Compound & Symmetry & System & Functional & Result & experiment \\
\hline
Pd7Mn6Ge5 & Imm2 & - & r2SCAN & elastic shear modulus 39 GPa; Young's modulus 105 GPa & - \\
CuBa10B5N12 & P4/mmm & - & HSE06 with spin-orbit coupling & decrease in the HSE06 bandgap on including SOC 0.02 eV & - \\
Al2TlPd2Ir & P4/nmm & - & r2SCAN & magnetic moment per atom 0.00 Bohr magnetons per atom & - \\
Ca8As2S5 & I4/mmm & (001) slab & r2SCAN & γ_surf 0.41 J/m2 & - \\
Al2Ga3Sc & P-3m1 & (10-11) slab & r2SCAN & γ_surf 0.97 J/m2 & - \\
MnGeO4 & P42/m & - & HSE06 & computed min. direct gap 3.45 eV & - \\
aluminum nitride & - & - & r2SCAN+rVV10 & formation energy per atom -1.68 eV/atom & formation enthalpy = -318 kJ/mol, or -1.65 eV/atom (hexagonal, 298.15 K) \\
Pt3IrSi2 & Pmn21 & (101) slab & r2SCAN & γ_surf 1.87 J/m2 & - \\